In3AsP2 (Cc) by r2SCAN+rVV10 -> volume per atom 26.3 Å³ per atom
Sr2NiNbO6 (I4/m) by r2SCAN meta-GGA -> volume per atom 12.0 Å³ per atom